Simulation summary

FrCrN2 (space group Fd-3m) | r2SCAN | magnetisation: 0.17 T | spin polarisation at Fermi level: 97 %